Computed values

MACE-MPA-0 (machine-learned potential) predicts that a neutral Hf-on-Nb antisite in HfNbN2 (space group Pbcm) (32-atom cell, from the pure elements) has an E_f of -1.30 eV.
HSE06+D3(BJ) predicts that a neutral V_Zr center in trigonal Hf2Zr2TaS10 (space group P-3m1) (45-atom cell, chemical potentials of the pure elements) (remark: doubtful: it includes the strain energy of another functional's geometry) has an E_f of 11.52 eV.
r²SCAN predicts that a neutral F_i center in monoclinic Rb2OsF2Cl4 (space group C2/m) (36-atom cell, chemical potentials of the pure elements) has an E_f of -0.64 eV.
r²SCAN predicts that a neutral V_Mg center (14-fold site) in tetragonal Sr4Mg3Al (space group P4/mmm) (32-atom cell, chemical potentials of the pure elements) has an E_f of 0.59 eV.
LDA gives a neutral V_Rh center in rhombohedral Ca2IrRh3 (space group R-3m) (24-atom cell, chemical potentials of the pure elements) (remark: doubtful: it includes the strain energy of another functional's geometry) an E_f of 1.88 eV.
r²SCAN gives a neutral V_Te center (next to 3 Sn) in a sheet of SnZnTe2 (36-atom cell, chemical potentials of the pure elements) an E_f of 2.09 eV.
MACE-MPA-0 (machine-learned potential) gives a neutral Pt_i center in hexagonal Y6PtIn2 (space group P-62m) (27-atom cell, chemical potentials of the pure elements) an E_f of -1.30 eV.
r²SCAN predicts that a neutral V_Pd center (site 4 of 7) in orthorhombic Pd13Ag3 (space group Amm2) (32-site supercell, μ_Pd at the Pd-rich limit) has an E_f of 1.20 eV.
r2SCAN+SOC gives a neutral Ag_i center in monoclinic SrAg6Zn6 (space group C2/m) (26-atom cell, chemical potentials of the pure elements) an E_f of 1.86 eV.
HSE06 predicts that a neutral Al-on-Zn antisite (site 2 of 3) in ScZn3AlO6 (space group R3m) (33-atom cell, from the pure elements) (remark: doubtful: it includes the strain energy of another functional's geometry) has an E_f of -1.74 eV.
LDA predicts that a neutral P vacancy (site 2 of 3) in Y8P4Se3 (space group C2/m) (30-atom cell, from the pure elements) (remark: doubtful: it includes the strain energy of another functional's geometry) has an E_f of 4.44 eV.
PET-OMat-S (machine-learned potential) gives a neutral Rh_Pd center in tetragonal Y4Rh3Pd (space group P4/mmm) (32-atom cell, chemical potentials of the pure elements) an E_f of 0.12 eV.
PBEsol predicts that a neutral vanadium-on-In antisite defect in rhombohedral Mg2InVO6 (space group R3) (40-atom cell, chemical potentials of the pure elements) has an E_f of -2.42 eV.
PBEsol predicts that a neutral La_Ba center (site 2 of 2) in trigonal Ba3LaSn2O9 (space group P-3m1) (30-atom cell, chemical potentials of the pure elements) has an E_f of -2.21 eV.
r²SCAN gives a neutral Si_Sn center (next to 1 Ge, 1 Si and 2 Sn) in monoclinic Sn5Ge4Si3 (space group Cm) (36-atom cell, chemical potentials of the pure elements) an E_f of -0.34 eV.
PET-MAD-S 1.6 (machine-learned potential) predicts that a neutral V_Si center (site 2 of 2) in monoclinic ordered Sn0.125Ge0.625Si0.25 (space group Pm) (32-atom cell, chemical potentials of the pure elements) has an E_f of 1.83 eV.